Crystal & Symmetry & System & Method & Remark & Result \\
\hline
the second intermediate in the aqueous cleavage of the Ge-F bond of Ge(OH)3-F by H2O2 (keeping its O-O bond) & - & 3 further explicit waters, etchant at 1 mol/L, associative path; at this point: adduct & ωB97M-V/SMD//B3LYP-D4 & - & Ge-F Wiberg bond order (bond to the leaving group) 0.50; intrinsic atomic orbital charge on the central Ge 1.77 e; intrinsic atomic orbital charge on the leaving F -0.64 e \\
gas-phase reaction GeH4 + H2S → GeH3(SH) + H2 & - & - & PBE0-D3(BJ) & not checked against measurements; the barrier from the reactants' complex may be much higher & activation enthalpy at 298 K (one step, from separated reactants) 202.2 kJ/mol; activation entropy at 298 K and 1 bar (one step, from separated reactants) -116 J/(mol K) \\
an isolated pair of neutral O and K atoms & - & lowest electronic state found, relative to the separate atoms & scalar-relativistic Hartree-Fock & not checked against measurements & interaction energy (1.4 Å apart) 6.335 eV; interaction energy (1.5 Å apart) 4.142 eV; interaction energy (1.6 Å apart) 2.383 eV; interaction energy (1.8 Å apart) 0.176 eV \\
Mo(PF2)(PF3)2 adsorbed on Mo(110) & - & - & RPBE//rev-vdW-DF2 & the same calculation in rev-vdW-DF2 missed its lab check & formation energy (against Mo(s), HF(g), PH3(g) and H2(g)) -4.31 eV \\
orthorhombic BaNi$_{2}$P$_{4}$ & - & r2SCAN structure, axes a < b < c & PBEsol + Boltzmann transport with a constant mean free path & not checked against measurements & transverse orbital magnetoresistance Δρ/ρ (averaged over three axes, with field times mean free path at 100 T nm) 1.3 %; transverse orbital magnetoresistance Δρ/ρ (averaged over three axes, with field times mean free path at 1000 T nm) 49 %; longitudinal orbital magnetoresistance Δρ/ρ (averaged over three axes, with field times mean free path at 100 T nm) 0.31 %; longitudinal orbital magnetoresistance Δρ/ρ (averaged over three axes, with field times mean free path at 1000 T nm) 7.5 % \\
antipolar orthorhombic Pbca ZrO$_{2}$ with a scandium cation fraction of 6.25% and a compensating oxygen-vacancy concentration of 1.56% of O sites & - & clamped to the polar phase's (001) plane at +3% biaxial strain, in its own lowest orientation, one quasi-random Zr30Sc2O63 cell & r2SCAN+rVV10 & - & volume per cation site 34.68 Å³; mean in-plane stress (positive if tensile) 10.0 GPa \\
SiFI adsorbed on the Si-terminated NiSi$_{2}$(111) surface & - & - & rev-vdW-DF2 & some starts fell apart, so it may be short-lived & net Bader charge on the adsorbate -0.11 e; work function change on adsorption (one adsorbate per 1.15 nm²) 0.27 eV; highest harmonic wavenumber of the adsorbate 790 cm-1 \\
Si-I & - & rhenium substitutional, charge 0, spin 1/2, about D2d symmetry, nucleus: Si with 3 Si at 2.36 to 2.37 Å and 1 Re at 2.37 Å, 2.37 Å from the atom with the most spin, mean of 4 alike & DD-PBE0 on HSE06 geometries & a mean over unlike nuclei or directions & net spin on the atom (in its Voronoi cell) 0.007 electrons \\
clean (111) facet of Cu & - & reaction RuCpEt(CO)2 → Ru(C5H5)(CO)2* + Et* (RuCpEt(CO)2 = dicarbonyl(cyclopentadienyl)(ethyl)ruthenium), 0.88 nm² cell, gas at 10 Pa & transition-state theory on rev-vdW-DF2//r2SCAN+rVV10 & this method missed its lab check on sticking probabilities; a lower path may exist; the saddle may be that of another motion; with estimated vibrations & Arrhenius activation energy of the reaction from the adsorbed state (250 °C) 0.96 eV; log10 of the rate constant of the reaction from the adsorbed state in s⁻¹ (250 °C) 2.4; log10 of the reverse rate constant in s⁻¹ (250 °C) -1.7; log10 of the reaction probability per collision (250 °C) -9.5 \\
methyl-terminated amorphous SiO$_{2}$ with residual OH (2.8 Si-CH$_{3}$ and 1.4 OH per nm²), a model of SiOCH & - & reaction O-H* + Ru(EtCp)2 → O-Ru(EtCp)* + EtCpH (Ru(EtCp)2 = bis(ethylcyclopentadienyl)ruthenium) at a full inhibitor layer of butanoic acid (bound by nPrCOOH + OH* → C4H7O2* + H2O; 0.7 per nm²), 1.45 nm² cell, gas at 10 Pa & transition-state theory on ωB97M-V//r2SCAN+rVV10 & not checked against measurements; one patch of a glass that a learned potential made; the slab may have a lower form; with estimated vibrations & log10 of the net rate per site in s⁻¹, ignoring competing reactions (150 °C) -25.7; log10 of the net rate per site in s⁻¹, ignoring competing reactions (250 °C) -20.2; log10 of the net rate per site in s⁻¹, ignoring competing reactions (350 °C) -16.9 \\
clean NiAl(110) & - & C atom (bonded to 3 H and N; one of 6 alike) of intact adsorbed HfCp(NMe2)3, coverage 1.08 per nm² & r2SCAN+rVV10 & - & shortest bond length C-H 1.09 Å; longest bond length C-H 1.10 Å; bond length C-N 1.48 Å; height above the adsorbate-free surface's top heavy atom 3.1 Å \\
CF$_{2}$O(ads) → CF$_{2}$(ads) + O(ads) on the Co(0001) surface & - & - & harmonic transition-state theory on rev-vdW-DF2 & this method missed its lab check on barriers & log10 of the forward rate constant in s⁻¹ (200 °C) 6.4; log10 of the forward rate constant in s⁻¹ (300 °C) 7.5; log10 of the forward rate constant in s⁻¹ (400 °C) 8.4; log10 of the backward rate constant in s⁻¹ (300 °C, per site at unit coverages) 4.4; log10 of the reaction probability per collision from the gas (300 °C) -5.1 \\
Ir adatom on free-standing 1H-WSe$_{2}$ monolayer with a WSe_3 vacancy cut from the upper face, one W removed with three of its Se neighbours & - & - & r2SCAN+rVV10 & not checked against measurements; leaving the opening costs more & barrier to pass through the sheet from where it lands (from above) 0.12 eV; barrier to pass through the sheet from where it lands (from below) 0.11 eV \\
low-density amorphous InGaZnO$_{4}$ (mass density 5.53 g/cm³) containing an H_i defect & - & mean over sites & r2SCAN & a learned potential made the glass; not checked against measurements & lowest single-hop barrier (charge +1, the proton moves to another O) 0.67 eV \\
gaseous SnOBr2 & - & name: dibromooxotin & ωB97M-V//ωB97X-D3(BJ) & not checked against measurements; spin-contaminated & anion vertical detachment energy 4.04 eV \\
amorphous In-Ga-Zn oxide (In:Ga:Zn = 1:1:4) & - & Zn atom (neighbours O at 1.94, 1.95 and 2.06 Å; nearest metal Zn at 2.71 Å; 1.71 Å from the defect) at an O vacancy (charge +1; the missing O was bonded to 1 In and 2 Zn; nearest metals Zn at 1.6 Å, Zn at 1.7 Å, Zn at 2.7 Å, In at 3.0 Å and In at 3.1 Å) & r2SCAN & not checked against measurements; a learned potential made the glass; it may ionize in a larger cell; the isotropic part lacks core polarization; this form is never the stable one in HSE06 & isotropic ⁶⁷Zn hyperfine coupling 228 MHz; principal ⁶⁷Zn hyperfine value (smallest in size) 216 MHz; principal ⁶⁷Zn hyperfine value (middle in size) 222 MHz; principal ⁶⁷Zn hyperfine value (largest in size) 245 MHz \\
amorphous HfO$_{2}$ surface bearing 6.7 OH groups per nm² & - & full inhibitor layer of butyl(dimethylamino)dimethylsilane (bound by SiMe2(nBu)(NMe2) + H* → SiC6H15* + C2H7N), 1.19 nm² cell, 2.5 molecules per nm² & r2SCAN+rVV10 & one patch of a glass that a learned potential made & highest occupied level of the slab (relative to vacuum) -5.78 eV; lowest unoccupied level of the slab (relative to vacuum) -1.39 eV \\
aqueous conversion of [Al(H3SiO4)(OH)(H2O)4]⁺ (octahedral, singlet, ligand bound by 1 O, protonated at O ×3) to [Al(H3SiO4)(OH)(H2O)3]⁺ (trigonal bipyramidal, singlet, ligand bound by 1 O, protonated at O ×3) & - & balanced by liquid water; ligand, in any protonation state: silicate & r2SCAN-D4/SMD//B3LYP-D4 with no outer waters & not checked against measurements & standard Gibbs energy change at 25 °C 6.2 kJ/mol \\
amorphous In-Ga-Zn oxide (In:Ga:Zn = 1:3:2) & - & O atom (bonded to 1 Ga and 2 Zn; 2.82 Å from the defect) at an O vacancy (charge 0; the missing O was bonded to 3 Ga; nearest metals Ga at 1.4 Å, Ga at 1.7 Å, Ga at 2.1 Å, Ga at 3.5 Å and Ga at 3.5 Å) & r2SCAN & not checked against measurements; a learned potential made the glass; with the core hole its sign may differ & initial-state O 1s binding-energy shift (relative to its element's mean in the defect-free film) -0.80 eV; initial-state O 1s binding-energy shift (relative to the same atom without the defect) -0.08 eV \\
HfO$_{2}$ in the polar orthorhombic Pca2_1 structure with Y replacing 6.25% of the cations and O vacancies on 1.56% (compensating) and 3.12% (uncompensated) of the O sites & - & stress-free, one quasi-random Hf30Y2O61 cell, uniform polarization reversal with oxygen crossing the cation planes, through Pbcm & LDA & not checked against measurements; an electronic state is unsure & switching barrier 149.0 meV per formula unit; energy of the reversed state relative to the start, with the dopants left in place 18.3 meV per formula unit; spontaneous polarization (half the charge switched along c) 65.7 μC/cm² \\
Ta(NH$_{2}$)Br* → Ta(NH)Br* + H* on the N-terminated ε-TaN(10-11) surface & - & - & rev-vdW-DF2 & - & N-H distance in the transition state (breaking bond) 1.43 Å; magnitude of the transition state's imaginary frequency (rigid slab) 1313 cm-1; net Bader charge on the adsorbate in the transition state 0.03 e; zero-point correction to the forward barrier -0.19 eV \\
Σ3 (112)[1-10] symmetric tilt grain boundary in rock-salt MgO & - & - & HSE06 & not checked against measurements & grain boundary energy 2.153 J/m² \\
(2×2)-O/Ru(0001) (0.25 ML, hcp hollow) & - & Ge atom (in GeH3; bonded to 3 H, and to 3 Ru of the surface) of reacted GeH4 (split into GeH3 (on Ru) and H (on Ru)), coverage 0.99 per nm² & r2SCAN on r2SCAN+rVV10 geometries & other products may be lower & Bader charge of Ge (ground state) 0.93 e; Bader charge of Ge (with the core hole, counting its charge) 0.74 e; adsorbate's gain of Bader electrons with the core hole (which overstates the charge transfer) 0.91 \\
rearranged form of bare β-Ga2O3(010), after adsorbing 5.1 HF per nm² & - & reaction HF(g) → HF(surface, split or whole), 1.37 nm² cell & HSE06//r2SCAN+rVV10 & not checked against measurements; a rebuilt layer, which a real surface needn't reach & mean reaction energy (from zero up to this coverage) -1.76 eV; mean reaction energy (from 2.9 per nm² up to this coverage) -1.43 eV \\
AlCl₂F* → AlClF* + Cl* on Al/Co-terminated CoAl(110) & - & - & RPBE//rev-vdW-DF2 & this method puts whole depositions too far uphill & reaction energy (each species adsorbed separately) -0.15 eV \\
monolayer MoS2, after replacing 1.4 S per nm² by Cl & - & removal of one surface atom as SCl2(g), 1.40 nm² cell & r2SCAN+rVV10 & not checked against measurements; an upper bound & removal energy (at the easiest site found, with any ligands taken from the surface) 7.34 eV \\
elementary step MoO(NH)Cl* → MoONCl* + H* on β-Mo$_{2}$N(001) (Mo/N termination) & - & - & harmonic transition-state theory on r2SCAN+rVV10//rev-vdW-DF2 & the same calculation in rev-vdW-DF2 missed its lab check on barriers & log10 of the forward rate constant in s⁻¹ (200 °C) 4.1; log10 of the forward rate constant in s⁻¹ (300 °C) 5.7; log10 of the forward rate constant in s⁻¹ (400 °C) 6.8; log10 of the backward rate constant in s⁻¹ (300 °C, per site at unit coverages) 2.1 \\
ScFeB$_{4}$ & Pbam & r2SCAN structure, axes c < a < b & HSE06 + Boltzmann transport with a constant relaxation time & the same calculation in r2SCAN missed its lab check on Hall coefficients for a constant mean free path; a component's sign depends on the scattering that is assumed & ordinary weak-field Hall coefficient at 295 K (negative if electron-like) (field along a) -21.7 ×10⁻¹⁰ m³/C; ordinary weak-field Hall coefficient at 295 K (negative if electron-like) (field along b) -18.7 ×10⁻¹⁰ m³/C; ordinary weak-field Hall coefficient at 295 K (negative if electron-like) (field along c) -104 ×10⁻¹⁰ m³/C; ordinary weak-field Hall coefficient at 295 K (negative if electron-like) (averaged over directions) -48.2 ×10⁻¹⁰ m³/C \\
gas-phase dissociative ionization e⁻ + i-C3F7CN → (CF3)2CCN⁺ + F + 2 e⁻ & - & parent molecule: heptafluoroisobutyronitrile & r2SCAN-D4//ωB97X-D3(BJ) & - & thermochemical threshold energy at 0 K 14.83 eV \\
clean (110) facet of W & - & reaction Mo(C6H6)2 → C12H11Mo* + H* (by C-H scission) at a full inhibitor layer of bis(dimethylamino)dimethylsilane (bound by SiMe2(NMe2)2 → SiC4H12N* + C2H6N*; 1.3 per nm²), less one molecule per cell,, 1.48 nm² cell & optB88-vdW//r2SCAN+rVV10 & not checked against measurements & activation barrier (from the adsorbed state) 0.34 eV \\
a-In–Ga–Zn–O with cation ratio In:Ga:Zn = 4:1:1 & - & O atom (bonded to 3 In; to 4 In without the defect; 3.30 Å from the defect) at an O vacancy holding two H (charge +2; as one H on metal and a hydroxyl; the missing O was bonded to 3 In and 1 Ga; nearest metals In at 2.2 Å, In at 2.2 Å, In at 2.3 Å, Ga at 2.4 Å and In at 3.1 Å) & r2SCAN & not checked against measurements; a learned potential made the glass; without the cell's charged background, about 0.2 eV higher per unit of positive charge; with the core hole its sign may differ & initial-state O 1s binding-energy shift (relative to its element's mean in the defect-free film) -0.01 eV; initial-state O 1s binding-energy shift (relative to the same atom without the defect) -0.09 eV \\
a shorted capacitor of polar (Pca21) ZrO2 (111) between Ir(111) electrodes & - & 6 cation planes thick, fcc Ir strained to fit the film, abrupt single-domain model, polarization counted from cubic fluorite & RPBE on r2SCAN+rVV10 geometries & the same calculation in HSE06 missed its lab check & electron barrier (interface that the polarization points away from) 1.66 eV; electron barrier (interface that the polarization points toward) 1.84 eV; hole barrier (interface that the polarization points away from) 2.25 eV; hole barrier (interface that the polarization points toward) 2.07 eV \\